Computed values

r2SCAN run on Si: silicon with 1 F, 3 Si and 1 H added, in charge state +2, structure 49d520 finished: energy from the start = -0.79 eV
HSE06 run on Be7Se2Te5 (P21) finished: volume = 20.7 Å³ per atom
r2SCAN, against HSE06's band edges run on wurtzite BAs (P63mc), interstitial H finished: defect's donor level, below the conduction-band bottom = 1.53 eV, interstitial hydrogen's acceptor level above the valence-band top = 0.59 eV, defect's deepest level, from the nearer band edge = 0.59 eV
PBE run on Sn3Th5 (I4/mcm) finished: magnetic moment = 0.00 μB per atom